Calculated properties

Within transition-state theory on r2SCAN+rVV10 (no better than guessing on published processes), the initial uptake of HfCl4 after the inhibitor (dimethylamino)trimethylsilane (100 Pa; a layer with a one-molecule gap in each cell wherever it stays) on Si0.5Ge0.5(100)-(2×1), with one H on each dimer atom versus amorphous SiO2 with 4.1 OH per nm² (under 10 Pa of precursor) (remark: this method missed its lab check on sticking probabilities; first steps on ideal surfaces, not a film's selectivity; one patch of a glass that a learned potential made; the limits are for a further step that takes 1 s or no time; the slab has a lower form; this approach missed its lab check on selectivity; uptake on SiO2 may be too high) is found to have a lower bound on log10 S at 150 °C (S being the uptake rate on H-terminated SiGe divided by that on SiO2) of -14.1, a lower bound on log10 S at 250 °C (S being the uptake rate on H-terminated SiGe divided by that on SiO2) of -11.2, an upper limit of log10 uptake-rate selectivity for H-terminated SiGe over SiO2 at 150 °C of -11.4 and an upper limit of log10 uptake-rate selectivity for H-terminated SiGe over SiO2 at 250 °C of -9.3.